DFT results

Within r2SCAN ΔSCF on r2SCAN+rVV10 geometries, a C atom (bonded to H and 2 C; one of 5 alike) of intact adsorbed benzaldehyde on dried amorphous SiO2, with strained, exposed Si and 1.4 free OH per nm² (coverage 0.69 per nm²) (remark: not checked against measurements; one small patch, and a learned potential made the glass; the surface is metastable, as it has a lower form; at best metastable, as a reacted form is lower) is found to have an initial-state part of the C 1s shift (relative to C bonded to H and 2 C in gaseous benzaldehyde, a mean over 5 such atoms) of 1.34 eV.